{"formula": "amorphous InGaZnO4", "case": "O atom (neighbours Ga at 1.89 Å (which has 4 O), Zn at 1.98 Å (4 O), Zn at 2.15 Å (5 O); H at 2.23 Å; 2.23 Å from the defect) with the most spin in its sphere at interstitial H (charge 0; as H on metal; nearest metals Zn at 1.7 Å, Ga at 2.2 Å, Zn at 2.8 Å, Ga at 2.8 Å and Ga at 3.0 Å)", "xc": "LAK on r2SCAN geometries", "remark": "a learned potential made the glass; this form is never the stable one in HSE06", "isotropic hyperfine interaction constant of the ¹⁷O nucleus [MHz]": -62.0, "¹⁷O hyperfine principal value (smallest in magnitude) [MHz]": -19.0, "intermediate-magnitude principal value of the ¹⁷O hyperfine tensor [MHz]": -19.0, "¹⁷O hyperfine coupling Azz (largest-magnitude principal value) [MHz]": -149}
{"formula": "(101)-oriented alpha-cristobalite SiO2 with 4.9 surface OCH3 sites per nm²", "case": "band of the symmetric C-H stretch of CH3 bonded to O (8 modes per cell), lateral cell size 1.6 nm²", "xc": "DFT-PBEsol", "remark": "not checked against measurements", "out-of-plane IR intensity per cell [km/mol]": 130}
{"formula": "Zr(NMe2)4 adsorbed on bare monoclinic HfO2(-111)", "case": "non-dissociative adsorption, θ = 0.76 nm⁻²", "xc": "ωB97M-V//r2SCAN+rVV10", "remark": "not checked against measurements", "electronic adsorption energy ΔE_ads, exothermic negative [eV]": -4.21}
{"formula": "the reaction N2H4* + O* → NH2NH* + OH* on Ru(0001)", "xc": "rev-vdW-DF2", "remark": "not checked against measurements", "ΔEr (each adsorbed species calculated separately) [eV]": -0.01}
{"formula": "otherwise H-saturated Si(110)", "case": "reaction NH3(g) → NH2* + H* (dissociative adsorption) at two bonded surface atoms (bare Si and bare Si), 1.25 nm² slab cell", "xc": "HSE06-D3(BJ)//r2SCAN+rVV10 with a ωB97M-V cluster correction", "remark": "not checked against measurements", "E_ads before reaction (negative = bound) [eV]": -1.60, "overall reaction energy, from the separated reactants to the product [eV]": -2.51}
{"formula": "Mo", "sg": "Im-3m", "case": "r2SCAN structure", "xc": "r2SCAN+SOC", "resistivity–mean free path product, constant-λ approximation [×10⁻¹⁶ Ω m²]": 6.32}